{"formula": "NbW2VC4", "sg": "Cmm2", "xc": "DFT-r2SCAN", "electron-phonon coupling constant λ": 0.820, "electrons' mean free path at 300 K [nm]": 2.343}
{"formula": "orthorhombic Zn5Cu3", "sg": "#65", "case": "at the lattice parameters of Pt3Zn5", "xc": "DFT-PBEsol", "electron-phonon coupling constant λ": 0.408, "electrons' mean free path at 300 K [nm]": 15.41}
{"formula": "gamma′-Co3Nb", "xc": "DFT-r2SCAN", "electron-phonon coupling constant λ": 0.182, "electrons' mean free path at 300 K [nm]": 13.03}
{"formula": "cubic ZnSc3O", "sg": "#221", "xc": "DFT-r2SCAN", "electron-phonon coupling constant λ": 0.205, "electrons' mean free path at 300 K [nm]": 9.242}
{"formula": "Zr3Ti3C4", "sg": "C2", "case": "on the lattice of Zr3Mo3C4", "xc": "DFT-PBEsol", "electron-phonon coupling constant λ": 0.421, "electrons' mean free path at 300 K [nm]": 3.247}
{"formula": "cubic Sc6Mg2O", "sg": "#225", "xc": "DFT-r2SCAN", "electron-phonon coupling constant λ": 0.467, "electrons' mean free path at 300 K [nm]": 3.054}
{"formula": "TiVGe2Si2", "sg": "C2", "case": "on the lattice of TiNbGe2Si2", "xc": "DFT-PBEsol", "electron-phonon coupling constant λ": 0.224, "electrons' mean free path at 300 K [nm]": 10.55}
{"formula": "MgCu4Sn-type Ni4LaMg", "xc": "DFT-r2SCAN", "electron-phonon coupling constant λ": 0.196, "electrons' mean free path at 300 K [nm]": 6.405}